Calculated properties

[transition-state theory on ωB97M-V//r²SCAN+rVV10] a-HfO₂ with an OH site density of 6.7 sites/nm², (cyclopentadienyl)tris(dimethylamido)hafnium adsorbed on a full inhibitor layer of octylphosphonic acid (bound by OctPO3H2 + OH* → PC8H17O3* + H* + H2O; 5.0 per nm²), 1.19 nm² surface unit cell, gas-phase pressure of 10 Pa (remark: not checked against measurements; one patch of a glass that a learned potential made; the reference layer relaxed to a lower form; with estimated vibrations): lg θeq for molecular adsorption at 250 °C, with no reactions considered = -9.1
[transition-state theory on rev-vdW-DF2//r²SCAN+rVV10] clean TiN(100) surface, H2 adsorbed on a full inhibitor layer of acetic acid (bound by AcOH → C2H3O2* + ½ H2; 5.6 per nm²), 1.78 nm² surface unit cell, gas-phase pressure of 10 Pa (remark: r2SCAN+rVV10 missed its lab check on layers' densities and losses): lg θeq for molecular adsorption at 250 °C, with no reactions considered = -8.2